| compound | symmetry | system | theory | remark | isotropic ⁶⁷Zn hyperfine coupling a [MHz] | axial ⁶⁷Zn hyperfine coupling b (A∥ = a + 2b) [MHz] |
|---|---|---|---|---|---|---|
| wurtzite AlN | P63mc | Hf on Al's site next to Zn on Al's site, charge -1, spin 1/2, about Cs symmetry, nucleus: Zn with 4 N at 2.00 to 2.05 Å, part of the defect, 3.05 Å from the atom with the most spin | r2SCAN on HSE06 geometries | the isotropic part lacks core polarization | -0.69 | 0.06 |
| wurtzite OZn | P63mc, hexagonal | S_O center, charge +1, spin 1/2, about C1 symmetry, nucleus: Zn with 3 O at 1.95 to 1.96 Å and 1 S at 2.27 Å, 2.27 Å from the atom with the most spin | PBEsol on HSE06 geometries | this charge is never the stable one; not fully relaxed; probably depends on the cell's size; sensitive to the k-mesh; the isotropic part lacks core polarization | -3.74 | -0.78 |
| bixbyite In2O3 | - | Sn_In-Zn_In complex, charge +1, spin 1/2, on the In site with 6 O at a mean 2.19 Å and the In site with 6 O at a mean 2.19 Å, about C1 symmetry, nucleus: Zn with 4 O at 2.01 to 2.15 Å, part of the defect, 2.63 Å from the atom with the most spin | PBEsol on HSE06 geometries | a lower, rearranged state exists; the isotropic part lacks core polarization | -12.5 | 2.78 |
| InGaZnO4 | P2/m | W on In's site next to a vacancy of In, Ga and Zn ordered in rows, charge -1, spin 1/2, on the In site with 6 O at a mean 2.19 Å and the In site with 6 O at a mean 2.19 Å, about C1 symmetry, nucleus: Zn with 4 O at 1.96 to 2.03 Å, 3.58 Å from the atom with the most spin | r2SCAN on HSE06 geometries | sensitive to the k-mesh; the isotropic part lacks core polarization | 5.79 | 0.33 |
| rutile SnO2 | P42/mnm | F on O's site next to Zn on Sn's site, charge 0, spin 1/2, about Cs symmetry, nucleus: Zn with 4 O at 1.97 to 2.08 Å, part of the defect, 2.3 Å from the atom with the most spin | r2SCAN on HSE06 geometries | the isotropic part lacks core polarization | -5.43 | 0.18 |
| hexagonal La2O3 | P-3m1, trigonal | Zn_La center, charge +1, spin 1, about Cs symmetry, nucleus: Zn with 4 O at 2.00 to 2.09 Å, part of the defect, 3.34 Å from the atom with the most spin | PBEsol on HSE06 geometries | a lower, rearranged state exists; the isotropic part lacks core polarization | -2.38 | 0.02 |